First-principles data

| formula | space group | case | theory | specific surface energy [J m⁻²] |
|---|---|---|---|---|
| SrCoP | P4/nmm | (001) surface, ending in Sr over P | r2SCAN+rVV10 | 0.5 |
| CGT (CrGeTe3) | R-3, No. 148 | (0001) slab, terminated by 3 Te over Ge | r2SCAN+rVV10 | 0.2 |
| ScZr5N6(001) surface | C2/m, No. 12 | terminated by half a layer of ScZr2 over 3 N | r2SCAN meta-GGA | 2.8 |
| MnRhSb | F-43m | (110) surface, ending in MnRhSb over MnRhSb | r2SCAN meta-GGA | 1.2 |
| ScMgAu2Zn2(10-10) surface | P-3m1, No. 164 | terminated by AuZn over ScMg | r2SCAN meta-GGA | 1.5 |
| Ba2YGaTe5(100) surface | Cmc2_1, No. 36 | terminated by half a layer of Ba2YGaTe5 over Ba2YGaTe5 | r2SCAN+rVV10 | 0.7 |
| BaLa2S4(102) surface | Pnma, No. 62 | terminated by BaS over Ba | r2SCAN+rVV10 | 0.8 |
| YNi2P2(001) surface | I4/mmm, No. 139 | terminated by half a layer of Y over P | r2SCAN meta-GGA | 1.4 |
| MgF2 | Pa-3 | (111) surface, ending in 3 F over Mg4F2 | r2SCAN meta-GGA | 0.7 |
| uranium dialuminide (UAl2) | Fd-3m, No. 227 | (100) slab, terminated by half a layer of U over 2 Al | r2SCAN meta-GGA | 1.5 |
| spinel FeRh2S4(111) surface | - | terminated by half a layer of Rh over S | r2SCAN meta-GGA | 1.2 |
| Tb3Cu3Sb4(110) surface | I-43d, No. 220 | terminated by half a layer of TbCu over Sb | r2SCAN meta-GGA | 1.1 |
| Sc9Mg3O2(0001) surface | P-3m1, No. 164 | terminated by Sc3Mg over O | r2SCAN meta-GGA | 1.2 |
| lanthanum oxybromide (LaOBr) | P4/nmm, No. 129 | (001) slab, terminated by Br over La | r2SCAN meta-GGA | 0.1 |
| BaPd2SnBi | P21/m | (010) surface, ending in BaPd2SnBi over BaPd2SnBi | r2SCAN+rVV10 | 0.9 |
| Zr5Te8 | C2/m | (11-1) surface, ending in 2 Te over Zr2Te2 | r2SCAN+rVV10 | 0.5 |
| EuPdIn2 | Cmcm | (010) surface, ending in Eu over 2 In | r2SCAN meta-GGA | 0.7 |
| Y5Ru2O12(100) surface | C2/m, No. 12 | terminated by Y over Y and 2 O | r2SCAN meta-GGA | 1.7 |
| Ca4V2O9 | P-3c1 | (0001) surface, ending in Ca over 3 O | r2SCAN meta-GGA | 0.7 |
| SrMgPdSn2 | P4/nmm | (101) surface, ending in Sr over MgSn | r2SCAN meta-GGA | 0.8 |
| NiC6N2H4Br2 | Pmc21 | (010) surface, ending in H (out of HBr) over C (out of 3 C), H, H, 2 C (out of 3 C), Br (out of HBr) and CN | r2SCAN+rVV10 | 0.2 |
| NiIr(100) surface | C2/m, No. 12 | terminated by NiIr over NiIr | r2SCAN meta-GGA | 2.5 |
| K3LiP2O7(110) surface | C222_1, No. 20 | terminated by O over Li and O | r2SCAN meta-GGA | 0.5 |
| SrBiO2Br | Cmcm | (010) surface, ending in Br over Sr | r2SCAN meta-GGA | 0.3 |
| bismuth copper oxyselenide (BiCuOSe) | P4/nmm, No. 129 | (100) slab, terminated by BiCuOSe over BiCuOSe | r2SCAN meta-GGA | 0.5 |
| TiPt5Ga(001) surface | P4/mmm, No. 123 | terminated by half a layer of Ga over 2 Pt | r2SCAN meta-GGA | 1.8 |
| Heusler Co2FeGe(110) surface | Fm-3m, No. 225 | terminated by Co2FeGe over Co2FeGe | r2SCAN meta-GGA | 2.0 |
| Gd2Au2Sn(100) surface | P4/mbm, No. 127 | terminated by half a layer of Sn over Au | r2SCAN meta-GGA | 1.0 |
| LaRh(110) surface | Cmcm, No. 63 | terminated by La over Rh | r2SCAN meta-GGA | 1.1 |
| CsNiCl3 | P63/mmc | (11-20) surface, ending in half a plane of CsNiCl over Cl | r2SCAN+U+rVV10 | 0.5 |
| CsCl-type TaW(110) surface | - | terminated by TaW over TaW | r2SCAN meta-GGA | 3.1 |
| Ba6NiPd(10-11) surface | P-31c, No. 163 | terminated by half a layer of Ni over Ba | r2SCAN meta-GGA | 0.4 |